[revPBE] MgNaAs (P4/nmm), uniaxial strain ε = -0.75% along [001]: computed Eg (direct) = 0.942 eV
[DFT-r2SCAN] Pt2RbS3 (R-3m), cell parameters taken from KPt2S3: average distance from each atom to its closest neighbor = 2.502 angstrom, average distance from the Rb site to its 6 nearest neighbors = 3.337 angstrom